Simulation summary

Formula & Symmetry & Functional & Remark & n-type doping limit below the CBM [eV] \\
\hline
LuNbO4 & No. 13 & r2SCAN with HSE06 band edges & only lower bounds & 0.15 \\
langasite-type Ca3Al3NbSi2O14 & - & r2SCAN with HSE06 band edges & only lower bounds & 0.74 \\